DFT results

Formula  Symmetry  Method  Formation energy per atom [eV atom⁻¹]
Y4AgZn  P4/mmm  r2SCAN meta-GGA  -0.21
Co12Ni17  I-43m, no. 217  r2SCAN meta-GGA  0.06
Ba2Pt3ZnSi4  P-4m2, no. 115  r2SCAN meta-GGA  -0.74
MgRu4Sb12  Im-3  r2SCAN meta-GGA  -0.15
Cs2SnBr2F4  I4/mmm  r²SCAN+rVV10  -2.49
ZrNiSb  P-6m2, no. 187  r2SCAN meta-GGA  -0.59
SrAu3In6  P21/m, no. 11  r2SCAN meta-GGA  -0.40
Cu3V4O12  Im-3, no. 204  r²SCAN+U  -1.84
SrScBi2  R-3m  r²SCAN+rVV10  -0.86
C6H6CdCl2N4  P21/c, no. 14  r²SCAN+rVV10  -0.28
ScZn3  Pnma, no. 62  r2SCAN meta-GGA  -0.36
Ag2InSnS4  Pmn21, no. 31  r²SCAN+rVV10  -0.38
TaFe4Al3  P4/mmm, no. 123  r2SCAN meta-GGA  -0.19
Ba6N3HBr2  P-3m1, no. 164  r²SCAN+rVV10  -1.23
Sr2Co2Si2C  C2/m, no. 12  r2SCAN meta-GGA  -0.31
WNi14Ge  P4/mmm  r2SCAN meta-GGA  -0.03